melt-quenched amorphous Al/Sn-doped In$_2$O$_3$ (11 cation % Al and 9 cation % Sn) / r2SCAN+rVV10 (remark: a learned potential made the glass; this method failed its lab check; its conductivities tend to be low) / thermal conductivity at 100 K from Allen-Feldman theory: 0.419 W/m·K / thermal conductivity at 150 K from Allen-Feldman theory: 0.556 W/m·K / thermal conductivity at 200 K from Allen-Feldman theory: 0.653 W/m·K / thermal conductivity at 250 K from Allen-Feldman theory: 0.721 W/m·K / thermal conductivity at 400 K from Allen-Feldman theory: 0.824 W/m·K / thermal conductivity at 500 K from Allen-Feldman theory: 0.855 W/m·K
melt-quenched amorphous germanium-antimony-selenium (35 at.% Ge, 8 at.% Sb and 57 at.% Se) / r2SCAN+rVV10 (remark: a learned potential made the glass; this method failed its lab check; its conductivities tend to be low) / thermal conductivity at 100 K from Allen-Feldman theory: 0.151 W/m·K / thermal conductivity at 150 K from Allen-Feldman theory: 0.161 W/m·K / thermal conductivity at 200 K from Allen-Feldman theory: 0.166 W/m·K / thermal conductivity at 250 K from Allen-Feldman theory: 0.168 W/m·K / thermal conductivity at 400 K from Allen-Feldman theory: 0.170 W/m·K / thermal conductivity at 500 K from Allen-Feldman theory: 0.171 W/m·K
melt-quenched amorphous Hf-Al-Ti-O (cation ratio Hf:Al:Ti = 53:39:8) / r2SCAN+rVV10 (remark: a learned potential made the glass; this method failed its lab check; its conductivities tend to be low) / thermal conductivity at 600 K from Allen-Feldman theory: 1.11 W/m·K
melt-quenched amorphous Al-doped HfO$_2$ (18 cation % Al) / r2SCAN+rVV10 (remark: a learned potential made the glass; this method failed its lab check; its conductivities tend to be low) / thermal conductivity at 600 K from Allen-Feldman theory: 1.04 W/m·K
melt-quenched amorphous IGTO (In:Ga:Sn = 78:17:5) / r2SCAN+rVV10 (remark: a learned potential made the glass; this method failed its lab check; its conductivities tend to be low) / thermal conductivity at 600 K from Allen-Feldman theory: 0.905 W/m·K
amorphous Hf57La43 oxynitride with 28% N / r2SCAN+rVV10 (remark: a learned potential made the glass; this method failed its lab check; its conductivities tend to be low) / thermal conductivity at 600 K from Allen-Feldman theory: 0.816 W/m·K
melt-quenched amorphous germanium-antimony-tellurium-selenium (14 at.% Ge, 16 at.% Sb, 17 at.% Te and 53 at.% Se) / r2SCAN+rVV10 (remark: a learned potential made the glass; this method failed its lab check; its conductivities tend to be low) / thermal conductivity at 600 K from Allen-Feldman theory: 0.138 W/m·K
melt-quenched amorphous SiN$_{0.176}$ (ρ = 2.255 g/cm³) / r2SCAN+rVV10 (remark: a learned potential made the glass; this method failed its lab check; its conductivities tend to be low) / thermal conductivity at 100 K from Allen-Feldman theory: 0.437 W/m·K / thermal conductivity at 150 K from Allen-Feldman theory: 0.583 W/m·K / thermal conductivity at 200 K from Allen-Feldman theory: 0.665 W/m·K / thermal conductivity at 250 K from Allen-Feldman theory: 0.714 W/m·K / thermal conductivity at 400 K from Allen-Feldman theory: 0.777 W/m·K / thermal conductivity at 500 K from Allen-Feldman theory: 0.794 W/m·K
melt-quenched amorphous germanium-arsenic-antimony-tellurium (8 at.% Ge, 39 at.% As, 16 at.% Sb and 37 at.% Te) / r2SCAN+rVV10 (remark: a learned potential made the glass; this method failed its lab check; its conductivities tend to be low) / thermal conductivity at 100 K from Allen-Feldman theory: 0.140 W/m·K / thermal conductivity at 150 K from Allen-Feldman theory: 0.145 W/m·K / thermal conductivity at 200 K from Allen-Feldman theory: 0.148 W/m·K / thermal conductivity at 250 K from Allen-Feldman theory: 0.149 W/m·K / thermal conductivity at 400 K from Allen-Feldman theory: 0.150 W/m·K / thermal conductivity at 500 K from Allen-Feldman theory: 0.150 W/m·K
amorphous Al50Si50 oxynitride with 50% N / r2SCAN+rVV10 (remark: a learned potential made the glass; this method failed its lab check; its conductivities tend to be low) / thermal conductivity at 100 K from Allen-Feldman theory: 0.516 W/m·K / thermal conductivity at 150 K from Allen-Feldman theory: 0.820 W/m·K / thermal conductivity at 200 K from Allen-Feldman theory: 1.05 W/m·K / thermal conductivity at 250 K from Allen-Feldman theory: 1.22 W/m·K / thermal conductivity at 400 K from Allen-Feldman theory: 1.52 W/m·K / thermal conductivity at 500 K from Allen-Feldman theory: 1.62 W/m·K
melt-quenched amorphous Y-Si-O (cation ratio Y:Si = 59:41) / r2SCAN+rVV10 (remark: a learned potential made the glass; this method failed its lab check; its conductivities tend to be low) / thermal conductivity at 600 K from Allen-Feldman theory: 0.883 W/m·K
melt-quenched amorphous (Zr$_{0.53}$Ti$_{0.47}$)O$_2$ / r2SCAN+rVV10 (remark: a learned potential made the glass; this method failed its lab check; its conductivities tend to be low) / thermal conductivity at 100 K from Allen-Feldman theory: 0.474 W/m·K / thermal conductivity at 150 K from Allen-Feldman theory: 0.691 W/m·K / thermal conductivity at 200 K from Allen-Feldman theory: 0.851 W/m·K / thermal conductivity at 250 K from Allen-Feldman theory: 0.964 W/m·K / thermal conductivity at 400 K from Allen-Feldman theory: 1.15 W/m·K / thermal conductivity at 500 K from Allen-Feldman theory: 1.20 W/m·K